First-principles data

With DFT (PBEsol), we obtain for Y-doped wurtzite Al0.67Sc0.33N with Y on 16.7% of cation sites ((0001) epitaxial film, -1% biaxial strain, alloy modeled by one Al24Sc16Y8N48 SQS) (remark: not checked against measurements) an ε_⊥(0) relative to c at fixed strain of 11.12 and a static k value along c at fixed strain of 15.95. With r2SCAN meta-GGA, we obtain for wurtzite Al0.75Sc0.25N with Zr on 6.25% of the cation sites and compensating vacancies on 2.08% of the cation sites ((0001) film at +2% biaxial strain, one quasi-random Al32Sc12Zr3N48 cell) (remark: not checked against measurements) an ε_⊥(0) relative to c at fixed strain of 10.01 and a static k value along c at fixed strain of 16.67. Calculations on In-doped wurtzite Al0.83Sc0.17N with In on 16.7% of cation sites (fully relaxed, single Al32Sc8In8N48 SQS) with r2SCAN+rVV10 yield an ε_⊥(0) relative to c at fixed strain of 9.25 and a static k value along c at fixed strain of 11.26. Calculations on wurtzite AlN with Mg on 8.33% of the cation sites and Zr on 8.33% of the cation sites ((0001) film at -3% biaxial strain, one quasi-random Al40Mg4Zr4N48 cell) with r2SCAN meta-GGA (remark: not checked against measurements) yield an ε_⊥(0) relative to c at fixed strain of 8.32 and a static k value along c at fixed strain of 10.35. With DFT-LDA, we obtain for Lu-doped wurtzite GaN with Lu on 8.33% of cation sites ((0001) epitaxial film, 0% biaxial strain, alloy modeled by one Ga44Lu4N48 SQS) (remark: not checked against measurements) an ε_⊥(0) relative to c at fixed strain of 10.01 and a static k value along c at fixed strain of 11.28. With r2SCAN+rVV10, we obtain for B-doped wurtzite GaN with B on 12.5% of cation sites (fully relaxed, single Ga42B6N48 SQS) (remark: not checked against measurements) an ε_⊥(0) relative to c at fixed strain of 9.95 and a static k value along c at fixed strain of 11.44. Calculations on wurtzite Al0.67Sc0.33N with C on 4.17% of the anion sites and O on 4.17% of the anion sites (stress-free, one quasi-random Al32Sc16C2N44O2 cell) with DFT-LDA yield an ε_⊥(0) relative to c at fixed strain of 9.97 and a static k value along c at fixed strain of 15.05. With DFT-LDA, we obtain for In-doped wurtzite Al0.75Sc0.25N with In on 8.33% of cation sites (fully relaxed, single Al32Sc12In4N48 SQS) an ε_⊥(0) relative to c at fixed strain of 9.70 and a static k value along c at fixed strain of 12.60. Calculations on Zn-Hf co-doped wurtzite Al0.67Sc0.33N with 8.33% Zn and 8.33% Hf on the cation sites (fully relaxed, single Al24Sc16Hf4Zn4N48 SQS) with HSE06 hybrid DFT yield an ε_⊥(0) relative to c at fixed strain of 9.89 and a static k value along c at fixed strain of 15.70. Calculations on wurtzite AlN with B on 25% of the cation sites (stress-free, one quasi-random Al36B12N48 cell) with r2SCAN+rVV10 yield an ε_⊥(0) relative to c at fixed strain of 8.80 and a static k value along c at fixed strain of 11.80. With r2SCAN meta-GGA, we obtain for Mg-Ge co-doped wurtzite AlN with 4.17% Mg and 4.17% Ge on the cation sites (fully relaxed, single Al44Mg2Ge2N48 SQS) an ε_⊥(0) relative to c at fixed strain of 7.86 and a static k value along c at fixed strain of 9.24. Calculations on Y-doped wurtzite AlN with Y on 33.3% of cation sites ((0001) epitaxial film, +2% biaxial strain, alloy modeled by one Al32Y16N48 SQS) with DFT (PBEsol) (remark: not checked against measurements) yield an ε_⊥(0) relative to c at fixed strain of 11.28 and a static k value along c at fixed strain of 15.79. Calculations on Lu-doped wurtzite Al0.75Sc0.25N with Lu on 12.5% of cation sites (fully relaxed, single Al30Sc12Lu6N48 SQS) with DFT-LDA yield an ε_⊥(0) relative to c at fixed strain of 9.96 and a static k value along c at fixed strain of 14.65. Calculations on Li-Hf co-doped wurtzite AlN with 8.33% Li and 16.7% Hf on the cation sites (fully relaxed, single Al36Hf8Li4N48 SQS) with DFT-LDA yield an ε_⊥(0) relative to c at fixed strain of 9.55 and a static k value along c at fixed strain of 12.43. With r2SCAN+rVV10, we obtain for La-doped wurtzite Al0.67Sc0.33N with La on 16.7% of cation sites ((0001) epitaxial film, +3% biaxial strain, alloy modeled by one Al24Sc16La8N48 SQS) (remark: not checked against measurements) an ε_⊥(0) relative to c at fixed strain of 13.73 and a static k value along c at fixed strain of 18.43. Calculations on Sc-doped wurtzite GaN with Sc on 16.7% of cation sites ((0001) epitaxial film, +1% biaxial strain, alloy modeled by one Ga40Sc8N48 SQS) with r2SCAN meta-GGA (remark: not checked against measurements) yield an ε_⊥(0) relative to c at fixed strain of 10.45 and a static k value along c at fixed strain of 12.14. With r2SCAN meta-GGA, we obtain for Zn-Zr co-doped wurtzite AlN with 16.7% Zn and 16.7% Zr on the cation sites (fully relaxed, single Al32Zn8Zr8N48 SQS) an ε_⊥(0) relative to c at fixed strain of 10.10 and a static k value along c at fixed strain of 13.90. Calculations on wurtzite AlN alloyed with La at 25% of cation sites, with La filling contiguous (0001) planes in turn (no external stress, supercell composition Al36La12N48) with DFT-LDA (remark: the cell is held, and may deform if free) yield an ε_⊥(0) relative to c at fixed strain of 15.02 and a static k value along c at fixed strain of 14.68. With r2SCAN+rVV10, we obtain for Sc-doped wurtzite GaN with Sc on 25% of cation sites ((0001) epitaxial film, -2% biaxial strain, alloy modeled by one Ga36Sc12N48 SQS) (remark: not checked against measurements) an ε_⊥(0) relative to c at fixed strain of 10.03 and a static k value along c at fixed strain of 11.65. Calculations on Na-Y co-doped wurtzite ZnO with 8.33% Na and 8.33% Y on the cation sites (fully relaxed, single Zn40Na4Y4O48 SQS) with r2SCAN meta-GGA (remark: not checked against measurements) yield an ε_⊥(0) relative to c at fixed strain of 9.08 and a static k value along c at fixed strain of 11.62. With DFT-LDA, we obtain for wz-ZnO with Al and compensating vacancies on 8.33% and 4.17% of the cation lattice sites, respectively (fully relaxed, single Zn42Al4O48 SQS) (remark: not checked against measurements) an ε_⊥(0) relative to c at fixed strain of 8.89 and a static k value along c at fixed strain of 9.87. With DFT (PBEsol), we obtain for wurtzite Al0.75Sc0.25N with Y on 8.33% of the cation sites ((0001) film at 0% biaxial strain, one quasi-random Al32Sc12Y4N48 cell) (remark: not checked against measurements) an ε_⊥(0) relative to c at fixed strain of 10.27 and a static k value along c at fixed strain of 14.24. Calculations on Ca-Hf co-doped wurtzite GaN with 8.33% Ca and 8.33% Hf on the cation sites ((0001) epitaxial film, -2% biaxial strain, alloy modeled by one Ga40Ca4Hf4N48 SQS) with r2SCAN+rVV10 (remark: not checked against measurements) yield an ε_⊥(0) relative to c at fixed strain of 9.88 and a static k value along c at fixed strain of 11.83. With r2SCAN meta-GGA, we obtain for wz-AlN with Hf and compensating vacancies on 6.25% and 2.08% of the cation lattice sites, respectively ((0001) epitaxial film, -1% biaxial strain, alloy modeled by one Al44Hf3N48 SQS) (remark: not checked against measurements) an ε_⊥(0) relative to c at fixed strain of 8.15 and a static k value along c at fixed strain of 9.81.